First-principles data

rev-vdW-DF2 run on atomic H on acac-precovered Mo(110) (2.3 acac/nm²), 1.75 nm² cell, acac: acetylacetonate (remark: this method missed its lab check on clean surfaces; the layer has a lower arrangement that the search missed; the clean surface's cell may differ in width) finished: adsorption energy difference from the bare surface (positive if weaker) = 0.04 eV
r²SCAN+rVV10//rev-vdW-DF2 run on atomic Cl adsorbed on Co/Si-terminated CoSi(100) precovered with 1.3 iPr-amd per nm², 1.56 nm² cell, iPr-amd: N,N'-diisopropylacetamidinate (remark: the same calculation in rev-vdW-DF2 missed its lab check on clean surfaces; the slab's lower magnetic state isn't used; the clean surface's cell may differ in width) finished: adsorption energy difference from the bare surface (positive if weaker) = -0.11 eV
RPBE//rev-vdW-DF2 run on HCO on the (0001) surface of ruthenium precovered with 9.8 oxygen atoms per nm², in-plane cell area 1.02 nm² (remark: the same calculation in rev-vdW-DF2 missed its lab check on clean surfaces; an adsorbed state may be short-lived) finished: adsorption energy difference from the bare surface (positive if weaker) = 0.68 eV
optB88-vdW//rev-vdW-DF2 run on atomic H on Me-amd-precovered (2.5 nm⁻²) Ir(111), 1.61 nm² cell, Me-amd: N,N'-dimethylacetamidinate (remark: the same calculation in rev-vdW-DF2 missed its lab check on clean surfaces; the clean surface's cell may differ in width) finished: adsorption energy difference from the bare surface (positive if weaker) = 0.01 eV
r²SCAN+rVV10//rev-vdW-DF2 run on RuF5 adsorbed on Ru/Si-terminated CsCl-type RuSi(110) precovered with 7.2 CH3 per nm², 0.97 nm² cell (remark: the same calculation in rev-vdW-DF2 missed its lab check on clean surfaces; the surface itself rearranges; the layer rearranges into a higher form than its reference, and a lower one may exist; an adsorbed state may be short-lived) finished: adsorption energy difference from the bare surface (positive if weaker) = 1.10 eV
rev-vdW-DF2 run on SiH2I2 adsorbed on Si-terminated tetragonal MoSi2(112) precovered with 2.4 (CH3)3CN per nm², in-plane cell area 1.65 nm² (remark: this method missed its lab check on clean surfaces; the clean surface's cell may differ in width) finished: adsorption energy difference from the bare surface (positive if weaker) = 0.21 eV
RPBE//rev-vdW-DF2 run on AlCl3 on the Al-terminated (110) surface of Al3Ti precovered with 15.0 F/nm², in-plane cell area 1.4 nm² (remark: the same calculation in rev-vdW-DF2 missed its lab check on clean surfaces; the surface itself rearranges; the layer rearranges into a lower form than its reference; an adsorbed state may be short-lived; may include a further rebuilding of the surface; it binds differently on the clean surface) finished: adsorption energy difference from the bare surface (positive if weaker) = 0.82 eV
RPBE//rev-vdW-DF2 run on SiH3N(CH3)2 adsorbed on Si-terminated tetragonal WSi2(112) precovered with 8.0 Cl per nm², 1.24 nm² cell (remark: the same calculation in rev-vdW-DF2 missed its lab check on clean surfaces; the surface itself rearranges; the layer has a lower arrangement that the search missed; may include a further rebuilding of the surface; it binds differently on the clean surface) finished: adsorption energy difference from the bare surface (positive if weaker) = 0.51 eV